First-principles data

Within HSE06, the Al–N complex (Al_{Ge}–N_{O}) in alpha-quartz germanium oxide (P3121) (charge 0, spin 1, about C1 symmetry, nucleus: O with 2 Ge at 1.74 Å, 3.05 Å from the atom with the most spin) is found to have an isotropic part of the ¹⁷O hyperfine tensor of -3.46 MHz, a ¹⁷O dipolar hyperfine coupling T (A∥ = a_iso + 2T) of -1.11 MHz, a ¹⁷O quadrupolar coupling constant C_Q of -7.56 MHz, an electric field gradient asymmetry parameter of 0.63, a spin density integrated over the atom's Voronoi cell of 0.011 electrons and a net s-electron spin within the atom's projector augmented-wave sphere of 0.001 electrons.

Co at the Zr position (Co_{Zr}) in monoclinic zirconium oxide (P21/c) (charge -2, spin 3/2, about C1 symmetry, nucleus: Zr with 7 O at 1.97 to 2.34 Å, 3.85 Å from the atom with the most spin) was studied in HSE06 (remark: hardly checked against measurements for such a metal; the isotropic part lacks core polarization), where its ⁹¹Zr anisotropic hyperfine coupling constant b (A∥ = a + 2b) equals -0.25 MHz.